First-principles data

P-3m1 PdTe2(0001) on F-43m BeTe(110) | r2SCAN+rVV10 (remark: this method failed a lab check: work of separation) | work of separation 0.179 J/m²
monolayer PtSe2 on ZrSiTe | r2SCAN+rVV10 with HSE06 band edges (remark: this method failed a lab check: a barrier's change between two contacts, against spectra) | electron barrier 0.941 eV | hole barrier 0.800 eV
Fm-3m Al(111) on top of R-3m KPrS2(0001) | r2SCAN+rVV10 with HSE06 band edges (remark: this method failed a lab check: a barrier's change between two metals on one substrate; 4f levels left out) | electron barrier 2.77 eV | hole barrier 0.306 eV
F-43m SiC(110)/F-43m InP(110) interface | r2SCAN+rVV10 | work of separation 2.17 J/m² | shortest distance across 1.84 Å | interface dipole -0.314 eV